Crystal & Symmetry & Theory & Remark & Incompressibility [GPa] \\
\hline
chromium germanide (Cr₇Ge) & Pm3̄ & DFT (r2SCAN) & - & 258 \\
WTa₂Mo₃ intermetallic & Cmm2 & DFT-PBEsol & - & 261 \\
HfRhPdZn intermetallic & I4̄m2 & hybrid DFT (HSE06) & - & 178 \\
HfTi2Ag2NiAl3 & Amm2 & DFT-PBEsol & - & 131 \\
tantalum niobium carbide (TaNbC₂) & Pmmn & DFT-PBEsol & - & 333 \\
Zr2AgAl3 & R-3m & PET-OMat-S (machine-learned potential) & - & 111 \\
Mg₄IrCu intermetallic & I422 & DFT-PBEsol & - & 72 \\
FrPdH & Cmcm & DFT-PBEsol & - & 20 \\
NaLa₂TaS₄O₂ & P1 & MACE-MPA-0+D3(BJ) (machine-learned potential) & doubtful & 55 \\
Y₄Hf₃ZrPb₄ intermetallic & C2/m & DFT-PBEsol & - & 76 \\
La2Cu3Si & Pmm2 & SevenNet-l3i5 (machine-learned potential) & - & 74 \\
TiSiC2 & P-4m2 & DFT-PBEsol & - & 189 \\